compound, case, method, result
pre-reaction complex of the gas-phase protolysis WF6 + HN(CH3)2 → W(N(CH3)2)F5 + HF, multiplicity: singlet, ωB97X-D3(BJ), H–F distance (bond formed in the reaction) 2.23 Å; Mayer bond order (MBO) of the H–F bond created during the reaction 0.00
the transition state of the gas-phase protolysis WOF4 + HI → WOF3I + HF, singlet path, ωB97X-D3(BJ), H···F separation in the nascent bond 1.17 Å; Mayer bond order of the incipient H···F bond 0.43